Calculated properties

r2SCAN+rVV10 gives Zn2PCl (I-42d, No. 122) a density of 3.80 g/cm³, an energy above competing phases of 23 meV/atom and a cohesive energy of 2.73 eV/atom.
DFT-r2SCAN gives the (001) surface of FeNi3Si2P10 (P-1) (no spin) a surface energy of 1.27 J/m2.
DFT-HSE06 predicts that In4P3N9 (P21) has a formation energy of -0.16 eV/atom.
r2SCAN+rVV10 predicts that Mg8Hg7RhSe8S8 (R3m, No. 160) has a density of 5.31 g/cm³, an energy above competing phases of 154 meV/atom and a cohesive energy of 3.09 eV/atom.
DFT-r2SCAN gives Ti47ReGe48 (titanium rhenium germanide) (Pm, No. 6) a magnetic moment of 0.00 μB/atom.
r2SCAN+rVV10 gives Na2LuBiTe4 (sodium lutetium bismuth telluride) (P2/m, No. 10) a density of 6.25 g/cm³, an energy above competing phases of 6 meV/atom and a cohesive energy of 3.49 eV/atom.
DFT-r2SCAN gives NaSn2Sb2 (sodium tin antimonide) (C2/m, No. 12) a formation energy of -0.20 eV/atom.
DFT-r2SCAN gives intermetallic CoPdPt2 (R-3m, No. 166) a formation energy of -0.10 eV/atom.
DFT-HSE06 predicts that BaBi2O6 (P63/mcm) has a calculated band gap of 2.83 eV. As measured, BaBi2O6 (P-31m) has an optical gap of 1.93 eV (diffuse reflectance).
r2SCAN+rVV10 gives the (10-1) surface of SrPb2S3 (C2/m) a surface energy of 0.41 J/m2.
DFT-r2SCAN gives a neutral vacancy on the manganese sublattice in intermetallic MnFeCo2Al4 (R-3m, No. 166) a change of the net moment by a vacancy of 2.64 μB.
DFT-r2SCAN predicts that V2Tc2Si (vanadium technetium silicide) (I4/mmm, No. 139) has a volume of 13.2 Å³/atom.